Simulation summary

Task: estimate the r²SCAN+SOC result for Mg4Ag4Zn7Ga intermetallic in No. 12 (two dopants in close proximity).
Answer: electronic density of states near the Fermi level (within about 0.4 eV) 0.277 states/eV per atom

Task: estimate the r²SCAN result for a neutral W-on-In antisite (13-fold site) in Ti4WIn3 in P4/mmm (32-atom cell).
Answer: avg. 1NN radial relaxation around the defect (+ outward, − inward) -0.076 angstrom and largest host-atom relaxation distance 0.134 angstrom

Task: estimate the r²SCAN result for a neutral Si vacancy (V_Si) in Cu3SiTe4 in No. 121 (periodic cell with 32 atoms).
Answer: avg. 1NN radial relaxation around the defect (+ outward, − inward) -0.080 angstrom and largest host-atom relaxation distance 0.097 angstrom

Q: What does TASK give for ScHfMn4 intermetallic in No. 216?
A: The electronic density of states near the Fermi level (within about 0.4 eV) is 0.829 states/eV per atom, the spin polarization around the Fermi energy is -37.14 % and the max. atomic spin moment ms is 3.017 μ_B.

Q: What does vdW-DF3-opt2 give for a neutral Cu interstitial defect (Cu_i) in Y2CS in No. 166 (periodic cell with 28 atoms)?
A: The theoretical energy gap between occupied and unoccupied states is 0.000 eV.

Q: What does r²SCAN give for LaMnSbO6 in No. 149?
A: The average electron effective mass is 1.33 m_0.

Task: estimate the HSEsol result for a (001)-oriented Sb5Se8 surface in No. 216 (17.5 Å thick layer) (remark: doubtful: the cells may differ in a second way, such as a distortion that only some of them made, so their differences needn't come from the stated change).
Answer: workfunction 4.71 eV

Task: estimate the HSE result for W2SeTe3 in P-6m2.
Answer: theoretical widest DOS gap near the Fermi level EF 0.656 eV and theoretical energy gap between occupied and unoccupied states 0.656 eV

Q: What does LAK give for a (11-20)-oriented HfTeH2 surface in No. 160 (5.3 Å thick layer)?
A: The IP is 5.08 eV.

Q: What does HSE give for the (110) surface of Cu2HfSe3 (copper hafnium selenide) in No. 12 (11.2 Å thick layer)?
A: The IP is 5.95 eV.

Q: What does HSE give for an isolated sheet of CuC4N2H4Cl2?
A: The IP is 6.90 eV.

Q: What does PET-OMAD-S (machine-learned potential) give for In5N2P2Sb in No. 119 (remark: without LO-TO splitting)?
A: The maximum zone-center phonon frequency (no LO-TO splitting) is 426 1/cm.